crystal & case & functional & result \\
\hline
pristine α-Al2O3(0001) & ordered monolayer of the thiol C7H8S (R-SH → RS* + H*, R = benzyl, H* on a surface anion), molecular coverage 2.56 nm⁻², 1 per periodic cell & rev-vdW-DF2 & mean number of adsorbate–substrate bonds 2 per molecule; molecule–substrate bond length d(S–Al) 2.26 Å; molecule–substrate bond length d(C–Al) 2.29 Å \\
bare Pt(111) & ordered monolayer of C6H6O (R-OH → RO* + ½ H2, R = phenyl), 4.28 molecules per nm², 2 per cell & rev-vdW-DF2 & mean number of adsorbate–substrate bonds 1.5 per molecule; bond length ⟨r(O_mol–Pt_surf)⟩ 2.08 Å; molecule–substrate bond length d(C–Pt) 2.17 Å \\
pristine Mo(110) & ordered monolayer of the sulfonic acid C6H6O3S (R-SO3H → RSO3* + ½ H2, R = phenyl), molecular coverage 3.58 nm⁻², 1 per periodic cell & rev-vdW-DF2 & mean number of adsorbate–substrate bonds 3 per molecule; bond length ⟨r(O_mol–Mo_surf)⟩ 2.25 Å \\